DFT results

(cyclopentadienyl)tris(dimethylamido)hafnium adsorbed on a full inhibitor layer of methanesulfonic acid (bound by MeSO3H + OH* → CH3SO3* + H2O; 3.4 per nm²), less one molecule per cell, on non-crystalline SiO2 with 4.1 surface OH groups per square nanometer (surface cell area 1.45 nm²) was studied in transition-state theory on r²SCAN+rVV10 (remark: not checked against measurements; one patch of a glass that a learned potential made; the slab has a lower form; with estimated vibrations), where its Arrhenius activation energy of molecular desorption at 250 °C equals 0.64 eV, its log10(ν_des / s⁻¹) for desorption of the intact molecule at 250 °C equals 19.1, its lg(k_des/s⁻¹), molecular desorption, T = 150 °C equals 11.4 and its lg(k_des/s⁻¹), molecular desorption, T = 250 °C equals 12.9.